First-principles data

| crystal | space group | case | method | remark | result |
|---|---|---|---|---|---|
| CuRh2 | P-3m1 | - | SCAN | - | DOS near EF (about ±0.2 eV) 1.086 states/eV per atom; average vF 4.083 10⁵ m/s |
| YCuTeS | Cm | - | WC | - | harmonic average of the effective mass of holes over crystal directions 0.250 m₀ |
| Li2SiS3 | Cmc21 | at 2 GPa | DSH | - | calculated bandgap 5.06 eV |
| Rb5TlC2O6F2 | #6 | - | HSE06 hybrid DFT | - | volume per atom 19.5 Å3/atom |
| Ta3AlC2 | #194 | under 16 GPa | SCAN | - | calculated bandgap 0.00 eV |
| SrPd2In | #194 | under uniaxial strain of +1% in the [11-20] direction, other dimensions fixed | PET-OMat-S (machine-learned potential) | without LO-TO splitting | highest optical phonon frequency at Γ 169 cm-1 |
| TaAu5 | C2/m | at 6 GPa | HISS+SOC | - | DOS near EF (about ±0.2 eV) 0.291 states/eV per atom |
| ordered Sc0.625In0.375N | #166 | - | r2SCAN0 | - | volume per atom 11.7 Å3/atom |
| Cd3SSeTe | #156 | - | Stillinger-Weber (force field) | - | frequency of the lowest Γ-point optical mode (negative values denote imaginary frequencies) 54.06 cm-1 |
| BI3 | #176 | under 8 GPa | HSE06+D3 | - | calculated min. direct gap 2.593 eV |
| RbTaO3 | #221 | - | DFT (PBEsol) | doubtful: two programs disagree under PBEsol | frequency of the lowest Γ-point optical mode (negative values denote imaginary frequencies) -98.61 cm-1 |
| ZnIn2 | #140 | - | PET-OMat-S (machine-learned potential) | - | volume per atom 23.2 Å3/atom |
| GaO | #44 | uniaxial strain ε = -1% along [010] | DFT (PBEsol) | - | ε(0) 8.3 |
| BiScO3 | #148 | - | DD-r2SCANH | - | calculated min. direct gap 3.877 eV |
| InGa2P2As | #119 | biaxially strained by +2.4% in the (001) plane | DFT (PBEsol) | - | E_strained − E_unstrained 8.118 meV/atom; average in-plane stress (tensile positive) 2.463 GPa |
| HfSSe | P3m1 | -2.4% biaxial strain in the (0001) plane, other dimensions held | rVV10 | - | frequency of the lowest Γ-point optical mode (negative values denote imaginary frequencies) 20.81 cm-1 |
| Hf3NiN | Cmcm | - | DFT (PBEsol) | - | θD from the mean sound velocity 365.7 K |
| SrLiBi | #187 | - | rMS-RPBEl | doubtful: it includes the strain energy of another functional's geometry | E_form -0.74 eV/atom |
| NbRuPd | P63/mmc | - | MACE-MPA-0 (machine-learned potential) | - | elastic stiffness coefficient c44 47.00 GPa; Poisson's ratio (Voigt–Reuss–Hill average) 0.387; longitudinal sound velocity vl (polycrystalline) 5.616 km s⁻¹; transverse sound velocity vt of the polycrystalline aggregate 2.413 km s⁻¹; θD from the mean sound velocity 326.8 K |
| Pb3GeO | Imma | - | DFT-LDA | doubtful: it includes the strain energy of another functional's geometry | E_form -0.33 eV/atom |
| TiVCo2Bi2 | #115 | - | DFT-LDA | - | net spin moment 0.16 Bohr magnetons per atom |
| AlGaSnI6 | #146 | - | DFT-LDA | - | calculated bandgap 1.99 eV |
| ZrIr2SSe5 | Cm | - | optPBE-vdW | - | DOS near EF (about ±0.2 eV) 0.501 states/eV per atom |
| LuIrCoIn | Imm2 | - | DFT (PBEsol) | - | DOS near EF (about ±0.4 eV) 0.511 states/eV per atom |
| HfPtRhIn | F-43m | - | SevenNet-0 (machine-learned potential) | - | frequency of the lowest Γ-point optical mode (negative values denote imaginary frequencies) 54.26 cm-1 |
| Ba2AuInO4 | #123 | - | HSE03 | - | calculated bandgap 2.59 eV |
| Y2IrNi3 | R-3m | on the lattice of Sc2IrNi3 | HISS | - | DOS near EF (about ±0.2 eV) 0.579 states/eV per atom |
| ordered Mg0.25Cd0.75Se0.25Te0.75 | #156 | under uniaxial strain of +1.5% in the [11-20] direction, other dimensions fixed | DFT (PBEsol) | - | calculated bandgap 0.50 eV |
| In4AlAs5 | I-4m2 | - | PET-OMat-S (machine-learned potential) | - | elastic stiffness coefficient c44 36.59 GPa; Poisson's ratio (Voigt–Reuss–Hill average) 0.272; Vickers hardness (empirical model) 4.182 GPa; longitudinal sound velocity vl (polycrystalline) 4.185 km s⁻¹; transverse sound velocity vt of the polycrystalline aggregate 2.341 km s⁻¹; θD from the mean sound velocity 254.6 K |
| ordered Sr2Zn0.5Mg0.5 | #123 | - | HSE06 hybrid DFT | - | bulk modulus B 17 GPa |
| TaRu4CN4 | #156 | in the unit cell of TaMo4CN4 | DFT (PBEsol) | - | DOS near EF (about ±0.2 eV) 0.785 states/eV per atom |
| InGa7Se6S2 | P3m1 | +1% uniaxial strain along [11-20] | rVV10 | - | E_strained − E_unstrained 0.590 meV/atom; uniaxial tensile stress (negative in compression) 0.713 GPa |